DFT results

With HSEsol, we obtain for Ca3SiS [P3m1] (at 2 GPa) a theoretical smallest direct gap of 1.339 eV.
Calculations on intermetallic CoCuAl [P3m1] with MACE-MPA-0 (machine-learned potential) (remark: without LO-TO splitting) yield a highest zone-center phonon of 283 cm⁻¹.
Calculations on PdAu [R-3m] with DFT (r2SCAN) yield a volume of 16.2 Å³ per atom.
With DFT (r2SCAN), we obtain for ordered W0.125Mo0.875N [P-6m2] (uniaxial [0001] strain of +1%) a density of states within about 0.4 eV of the Fermi level of 0.371 states/eV per atom, an energy relative to the unstrained cell of 2.149 meV/atom and a uniaxial stress, positive in tension of 6.622 GPa.